Calculated properties

* trigonal Ge<sub>2</sub>As<sub>2</sub>Te<sub>5</sub> [#164], 29% unlike-species pairs, P-3m1 ordering: HSE06 calculated VBM–CBM gap 0.51 eV
* CaBe2As2 [P-3m1]: HSE06@PBE calculated VBM–CBM gap 1.37 eV
* trigonal Cs<sub>2</sub>ZrF<sub>6</sub> (cesium hexafluorozirconate) [#164]: LDA calculated VBM–CBM gap 6.94 eV
* In2SeS [P-6m2], P-6m2 order with 33% unlike pairs: HSE06@PBE calculated VBM–CBM gap 1.15 eV
* trigonal Al<sub>3</sub>As<sub>2</sub>Sb [#156]: GW (G₀W₀@PBE) calculated VBM–CBM gap 1.32 eV
* rhombohedral MgTiO<sub>3</sub> (magnesium titanate) [#161], constrained to the MgSiO<sub>3</sub> lattice: SCAN calculated VBM–CBM gap 4.13 eV; vs lab value: unstrained MgTiO3 (R-3): band gap 3.7 eV (298 K)
* SnSiO4 [C2221]: HSE06@PBE calculated VBM–CBM gap 4.76 eV
* monoclinic Sc<sub>2</sub>GaAl<sub>3</sub>N<sub>6</sub> [#12], constrained to the Sc<sub>2</sub>InAl<sub>3</sub>N<sub>6</sub> lattice: PBE calculated VBM–CBM gap 1.84 eV
* monoclinic SiGe<sub>5</sub>N<sub>8</sub> [#6], +1.5% strain along [001], no Poisson relaxation: r2SCAN calculated VBM–CBM gap 2.82 eV
* orthorhombic CdZnMn<sub>4</sub>O<sub>8</sub> [#22]: LAK calculated VBM–CBM gap 1.41 eV
* CuAu-ordered GaAlN<sub>2</sub>, under uniaxial strain of +1.5% in the [001] direction: revTPSS calculated VBM–CBM gap 2.62 eV
* zinc-blende SiGe [#216]: PBEsol calculated VBM–CBM gap 0.47 eV; vs lab value: Si0.5Ge0.5 (alloy, amorphous): optical gap 1.45 eV (film, hydrogenated a-Si,Ge:H, about 50 at.% Ge, glow discharge, Tauc plot)
* tetragonal La<sub>2</sub>FeAlO<sub>6</sub> [#123]: PBEsol calculated VBM–CBM gap 0.00 eV
* rhombohedral SrCdF<sub>4</sub> [#166]: HSE06@PBE calculated VBM–CBM gap 6.25 eV
* trigonal Mg<sub>2</sub>SSe [#156], under an applied pressure of 6 GPa: HSE06@PBE calculated VBM–CBM gap 4.16 eV
* tetragonal ScTaO<sub>4</sub> (scandium tantalate) [#115]: MS2 calculated VBM–CBM gap 2.80 eV